{"compound": "oxygen on W(110), after 300 L of O2 at 600 K", "method": "kinetic Monte Carlo on the mean of r2SCAN and BEEF-vdW", "O coverage [ML]": 1}
{"compound": "oxygen on a monolayer of Pt on Ru(0001), after 1000 L of O2 at 250 K", "method": "kinetic Monte Carlo on the mean of r2SCAN and BEEF-vdW", "O coverage [ML]": 0.00}
{"compound": "oxygen on Pt(111), after 1000 L of O2 at 250 K", "method": "kinetic Monte Carlo on BEEF-vdW (Quantum ESPRESSO)", "O coverage [ML]": 0.21}
{"compound": "oxygen adsorbed on a single atomic layer of platinum on iridium (111) after a dose of 1000 langmuir of O2 at 250 kelvin", "method": "kinetic Monte Carlo on PET-MAD (a learned potential)", "O coverage [ML]": 0.51}
{"compound": "O on Ru(0001) exposed to 1 L O2 at 350 K", "method": "kinetic Monte Carlo on BEEF-vdW (VASP)", "O coverage [ML]": 0.23}
{"compound": "oxygen on Mo(110), after 30 L of O2 at 300 K", "method": "kinetic Monte Carlo on BEEF-vdW (VASP)", "O coverage [ML]": 0.97}
{"compound": "O on Zr(0001) exposed to 1 L O2 at 300 K", "method": "kinetic Monte Carlo on BEEF-vdW (VASP)", "O coverage [ML]": 0.33}
{"compound": "O on Rh(111) exposed to 300 L O2 at 600 K", "method": "kinetic Monte Carlo on PET-MAD (a learned potential)", "O coverage [ML]": 0.71}